Computed values

- zincblende InP, substitutional Cd on the In site adjacent to substitutional N on the P site, charge -1: DFT (r2SCAN) (remark: such values missed their lab check, which had only other elements; one k-point can split like atoms by about 0.3 eV) initial-state In 3d binding-energy shift from the perfect crystal (mean over 3 atoms 2.8 Å from the defect's centre) -0.10 eV, initial-state P 2p binding-energy shift from the perfect crystal (mean over 3 atoms 3.3 Å from the defect's centre) -0.51 eV, initial-state P 2p binding-energy shift from the perfect crystal (mean over 5 atoms 4.2 Å from the defect's centre) -0.22 eV, initial-state In 3d binding-energy shift from the perfect crystal (mean over 5 atoms 4.4 Å from the defect's centre) -0.34 eV, initial-state P 2p binding-energy shift from the perfect crystal (mean over 3 atoms 5.0 Å from the defect's centre) -0.20 eV